Simulation summary

## reaction Mo((CH3)3CN)2(N(CH3)2)2* → Mo((CH3)3CN)(N(CH3)2)2* + (CH3)3CN* on Mo(110) precovered with 24.0 B per nm², slab area 1.75 × 10⁻¹⁴ cm² per cell
rev-vdW-DF2 results
remark: the saddle has no imaginary mode on a rigid slab; the surface itself rearranges; the search may have missed a lower arrangement of the layer; DFT didn't follow the whole path
Mo–N distance in the transition state, breaking bond: 3.68 Å
net Bader charge of the adsorbate at the transition state: -1.20 e

## amorphous SiO2 on amorphous InGaZnO4, O atom (bonded to 1 Si at 1.63 Å and 2 In at 2.21 to 2.31 Å; 0.5 Å into the amorphous InGaZnO4 from the interface) in a stack
PBEsol ΔSCF on HSE06 geometries results
remark: atoms' shifts narrowly missed their lab check; one small model of the interface
O 1s core-level shift with respect to the mean binding energy in the a-InGaZnO4 interior: 0.27 eV
initial-state ΔBE(O 1s) vs. mean line in the a-InGaZnO4 interior: -0.40 eV
final-state contribution to the O 1s core-level shift relative to the mean line inside the amorphous InGaZnO4: 0.67 eV

## amorphous In-Ga-Zn oxide (In:Ga:Zn = 3:1:2), O atom (bonded to 2 In and 1 Ga at 1.82 to 2.04 Å), defect-free, quenched sample 3
HSE06 on r²SCAN geometries results
remark: such values missed their lab check; a learned potential made the glass
¹⁷O QCC (C_Q): 5.78 MHz

## amorphous In-Zn oxide (In:Zn = 1:2), O atom (bonded to 1 In and 3 Zn; 2.64 Å from the defect) (the lower in coupling of 2 such) at an O vacancy holding one H (charge -1; as H on metal; the missing O was bonded to 2 In and 2 Zn; nearest metals Zn at 1.9 Å, Zn at 2.0 Å, In at 2.2 Å, In at 2.4 Å and Zn at 3.3 Å)
HSE06 on r²SCAN geometries results
remark: such values missed their lab check; a learned potential made the glass; it may ionize in a larger cell; metals trap two of the electrons, and in HSE06 such forms are almost never as stable as charge +1
¹⁷O QCC (C_Q): 2.51 MHz